At the HSE06 on r2SCAN geometries level, InGaZnO4 (R3m) with W on 11.1% of the Zn sites (1.4×10²¹ cm⁻³) (crystal with Ga and Zn in separate layers, periodic array of neutral dopants, at the undoped r2SCAN lattice, site symmetry m, no spin-orbit coupling) (remark: not checked against measurements) shows a theoretical band gap of the undoped host of 2.995 eV.

At the HSE06 on r2SCAN geometries level, In2O3 (cubic, Ia-3) with a substitutional Ga content of 9.5×10²⁰/cm³ (3.12% of In lattice sites) (periodic neutral impurity centers of point group -3, first coordination shell of 6 O, pristine r2SCAN lattice vectors, non-SOC calculation) (remark: not checked against measurements) shows a theoretical band gap of the undoped host of 2.587 eV.

According to HSE06 on r2SCAN+rVV10 geometries, 2H-WS2 (P63/mmc) with a substitutional N_S density of 7.7×10²⁰ cm⁻³ (2.08% of the S sublattice) (layered bulk, neutral dopants in a periodic supercell, undoped r2SCAN+rVV10 lattice parameters, without SOC) (remark: not checked against measurements) has a theoretical band gap of the undoped host of 1.576 eV.

At the DFT (r2SCAN) level, SiGe (F-43m) with Sb on 6.25% of the Ge sites (1.5×10²¹ cm⁻³) (ordered alloy, periodic array of neutral dopants, at the undoped r2SCAN lattice, no spin-orbit coupling) (remark: not checked against measurements) shows a theoretical band gap of the undoped host of 0.774 eV.

At the HSE06 on r2SCAN geometries level, cubic SiC (3C, F-43m) with 6.25% of the silicon atoms replaced by indium (3.0×10²¹ cm⁻³) (neutral dopants in a periodic supercell, undoped r2SCAN lattice parameters, without SOC) (remark: not checked against measurements) shows a theoretical band gap of the undoped host of 2.223 eV.

At the TASK on r2SCAN geometries level, Sb-doped InGaZnO4 (R3m, 4% of Ga sites, 4.9×10²⁰ cm⁻³) (host crystal with unmixed Ga and Zn layers at its undoped r2SCAN lattice constants, regularly spaced neutral dopants, without spin-orbit effects) (remark: not checked against measurements) shows a theoretical band gap of the undoped host of 2.669 eV and a theoretical gap between the doped cell's filled and empty bands (at the sampled k-points) of 0.984 eV.

At the TASK on r2SCAN geometries level, arsenic-doped 4H-SiC (P6_3mc) containing 1.3×10²¹ cm⁻³ of substitutional As_Si (2.78% of that sublattice) (periodic supercell, dopant charge state q = 0, k site next to 4 C, undoped r2SCAN cell parameters, site point group 3m, SOC not included) (remark: not checked against measurements) shows a theoretical band gap of the undoped host of 2.955 eV.

According to HSE06 on r2SCAN geometries, Si3Ge (P-4m2) with As on 2.08% of the Si sites (7.5×10²⁰ cm⁻³) (ordered alloy, periodic array of neutral dopants, site beside 2 Si and 2 Ge, at the undoped r2SCAN lattice, site symmetry mm2, no spin-orbit coupling) (remark: not checked against measurements) has a theoretical band gap of the undoped host of 0.908 eV.

According to DFT (r2SCAN), β-Ga2O3 (C2/m) containing Cl_O defects at 6.3×10²⁰ cm⁻³ (1.11% of all O sites) (periodic array of neutral dopants, site beside 3 Ga (1 of them tetrahedral), at the undoped r2SCAN lattice, no spin-orbit coupling) (remark: not checked against measurements) has a theoretical band gap of the undoped host of 2.964 eV.

According to DFT (r2SCAN), F-43m GaAs containing 6.9×10²⁰ cm⁻³ of Ge_Ga defects (3.12% of Ga sites) (neutral dopants in a periodic supercell, undoped r2SCAN lattice parameters, without SOC) (remark: not checked against measurements) has a theoretical band gap of the undoped host of 0.926 eV.

According to HSE06 on r2SCAN geometries, tin-doped germanium (Fd-3m) with a substitutional dopant concentration of 3.4×10²⁰ cm⁻³ (0.781 at.%) (neutral dopants on a regular lattice, r2SCAN cell of the dopant-free crystal, SOC off, L valley used for the CBM) (remark: not checked against measurements; the band edge that is followed isn't the host's outermost in this method) has a theoretical band gap of the undoped host of 0.736 eV.

According to HSE06 on r2SCAN geometries, In2O3 (Ia-3) with Zr on 3.12% of the In sites (9.5×10²⁰ cm⁻³) (periodic array of neutral dopants, site beside 6 O, at the undoped r2SCAN lattice, site symmetry 2, no spin-orbit coupling) (remark: not checked against measurements) has a theoretical band gap of the undoped host of 2.587 eV.